First-principles data

rhombohedral CuAl4 (10-11) (R-3m, rhombohedral), film thickness 12.1 Å | HSE06 | density of states within about 0.2 eV of the Fermi energy 0.302 states/eV per atom
NbW2Mo, slab cut parallel to the (010) plane, thickness: approx. 9 Å, indexing: ordered cell, substitution: V for outermost Mo | rev-vdW-DF2 | density of states within about 0.2 eV of the Fermi energy 0.814 states/eV per atom